compound; space group; system; functional; result; experiment
LiHgVO4 (lithium mercury vanadium oxide); #46; -; DFT-r2SCAN; "calculated density 6.22 g cm⁻³; energy above the convex hull of competing phases 37 meV/atom; atomisation energy per atom 4.48 eV per atom"; -
FeOsCl6 (iron osmium chloride); #148; -; r2SCAN+U; calculated density 4.40 g cm⁻³; -
VF2 (vanadium fluoride); #149; -; r2SCAN+rVV10; "calculated density 3.99 g cm⁻³; energy above the convex hull of competing phases 85 meV/atom; atomisation energy per atom 5.21 eV per atom"; VF2 (P42/mnm): density 3.96 g/cm³ (293 K)
SmGa4; I4/mmm; -; DFT-r2SCAN; "calculated density 7.25 g cm⁻³; energy above the convex hull of competing phases 71 meV/atom; D(EF) 0.28 per eV per atom"; -
Tl2FeSe2 (thallium iron selenide); #12; -; DFT-r2SCAN; "calculated density 7.12 g cm⁻³; energy above the convex hull of competing phases 21 meV/atom; atomisation energy per atom 3.20 eV per atom"; -
MnFeAlO4 (manganese iron aluminum oxide); #74; -; r2SCAN+U; "calculated density 4.57 g cm⁻³; energy above the convex hull of competing phases 107 meV/atom"; -
SbI; #12; -; optB86b-vdW; "calculated density 5.44 g cm⁻³; energy above the convex hull of competing phases 32 meV/atom"; -
CsRb2TaTe5 (cesium rubidium tantalum telluride); #1; -; r2SCAN+rVV10; "calculated density 5.52 g cm⁻³; energy above the convex hull of competing phases 31 meV/atom; atomisation energy per atom 3.45 eV per atom; D(EF) 0.38 per eV per atom"; -
K3LuI6; C2; -; r2SCAN+rVV10; "calculated density 3.80 g cm⁻³; energy above the convex hull of competing phases 39 meV/atom; atomisation energy per atom 3.20 eV per atom"; -
Cs2NaRuCl6 (cesium sodium ruthenium chloride); #164; -; DFT-r2SCAN; "calculated density 3.37 g cm⁻³; energy above the convex hull of competing phases 0 meV/atom; atomisation energy per atom 3.35 eV per atom"; -
Co11VO16 (cobalt vanadium oxide); #166; -; r2SCAN+U; "calculated density 5.90 g cm⁻³; energy above the convex hull of competing phases 28 meV/atom"; -
Cr3C2 (chromium carbide); #62; -; DFT-PBE; "calculated density 6.83 g cm⁻³; energy above the convex hull of competing phases -20 meV/atom; atomisation energy per atom 5.73 eV per atom; D(EF) 0.77 per eV per atom"; density 6.68 g/cm³ (288 to 298 K), cohesive energy 5.67 eV per atom (orthorhombic, atomization energy from thermochemical data at 298 K)
AgMnFeO4; P2/c; -; r2SCAN+U; "calculated density 5.07 g cm⁻³; energy above the convex hull of competing phases 37 meV/atom"; -
Pt-Be compound PtBe; #198; -; DFT-PBE; "calculated density 14.12 g cm⁻³; atomisation energy per atom 5.26 eV per atom; D(EF) 0.31 per eV per atom"; -
Cs-Ag-Au compound Cs2AgAu; #225; -; r2SCAN+rVV10; "calculated density 6.14 g cm⁻³; energy above the convex hull of competing phases 85 meV/atom; atomisation energy per atom 2.22 eV per atom"; -
PbSe (lead selenide); #160; -; DFT-PBE; "calculated density 6.47 g cm⁻³; energy above the convex hull of competing phases 98 meV/atom; atomisation energy per atom 3.25 eV per atom"; "PbSe (Fm-3m): cohesive energy 523 kJ/mol (heats of formation); PbSe (rock salt, Fm-3m): density 8.3 g/cm³ (300 K)"
Tl2HgTiTe4 (thallium mercury titanium telluride); #121; -; r2SCAN+rVV10; "calculated density 7.64 g cm⁻³; atomisation energy per atom 3.00 eV per atom"; -
rosiaite (PbSb2O6); -; -; DFT-r2SCAN; "calculated density 6.85 g cm⁻³; energy above the convex hull of competing phases -82 meV/atom; atomisation energy per atom 4.32 eV per atom"; -
Hf-Pt-Al compound HfPtAl; #186; -; DFT-r2SCAN; "calculated density 12.60 g cm⁻³; energy above the convex hull of competing phases 99 meV/atom; atomisation energy per atom 6.23 eV per atom; D(EF) 0.72 per eV per atom"; -
Rb2K4O3; C2/m; -; DFT-r2SCAN; "calculated density 3.02 g cm⁻³; energy above the convex hull of competing phases 6 meV/atom; atomisation energy per atom 2.62 eV per atom"; -
BaBiO2I; Cmcm; -; r2SCAN+rVV10; "calculated density 6.76 g cm⁻³; atomisation energy per atom 4.45 eV per atom"; -
TlCu2InTe4 (thallium copper indium telluride); #82; -; DFT-r2SCAN; "calculated density 6.43 g cm⁻³; energy above the convex hull of competing phases 16 meV/atom; atomisation energy per atom 2.94 eV per atom; D(EF) 0.025 per eV per atom"; -
Nb-Fe-Co compound NbFe3Co4; #229; -; DFT-r2SCAN; "calculated density 8.44 g cm⁻³; energy above the convex hull of competing phases 136 meV/atom; atomisation energy per atom 4.98 eV per atom; D(EF) 0.78 per eV per atom"; -
CsRbAl2Ti2O8; #81; -; DFT-r2SCAN; "calculated density 3.06 g cm⁻³; energy above the convex hull of competing phases 6 meV/atom; atomisation energy per atom 5.96 eV per atom"; -
TlScZrS4 (thallium scandium zirconium sulfide); #12; -; r2SCAN+rVV10; "calculated density 4.71 g cm⁻³; atomisation energy per atom 5.21 eV per atom"; -
TaMnCo2B6 (tantalum manganese cobalt boride); #38; non-spin-polarized; DFT-r2SCAN; "calculated density 8.62 g cm⁻³; atomisation energy per atom 6.09 eV per atom; D(EF) 0.595 per eV per atom"; -
Rb3Tl7S5 (rubidium thallium sulfide); #1; -; DFT-PBEsol; calculated density 6.68 g cm⁻³; -
ScInF6 (scandium indium fluoride); #74; -; DFT-r2SCAN; "calculated density 2.73 g cm⁻³; energy above the convex hull of competing phases 24 meV/atom; atomisation energy per atom 4.97 eV per atom"; -
Ti-Os-Pt compound TiOsPt2; #123; -; DFT-r2SCAN; "calculated density 17.78 g cm⁻³; atomisation energy per atom 6.70 eV per atom; D(EF) 0.499 per eV per atom"; -
Ba2CrCd2Sb2O2; #139; -; DFT-r2SCAN; "calculated density 6.65 g cm⁻³; atomisation energy per atom 3.68 eV per atom"; -
U4Rh7Sb6; Im-3m; -; DFT-PBE; "calculated density 11.56 g cm⁻³; energy above the convex hull of competing phases 103 meV/atom; atomisation energy per atom 5.22 eV per atom; D(EF) 1.32 per eV per atom"; -
SrCoPH; #129; -; DFT-r2SCAN; "calculated density 4.66 g cm⁻³; energy above the convex hull of competing phases -9 meV/atom; atomisation energy per atom 3.86 eV per atom; D(EF) 0.23 per eV per atom"; -